Calculated properties

At the r²SCAN on HSE06 geometries level, the carbon-tin pair (C_i–Sn_Si) in diamond cubic Si (charge -1, spin 1/2, about Cs symmetry, nucleus: Si with 4 Si at 2.33 to 2.36 Å, 3.72 Å from the atom with the most spin, mean of 2 alike) (remark: probably depends on the cell's size) shows a Voronoi spin population of the atom of 0.027 electrons.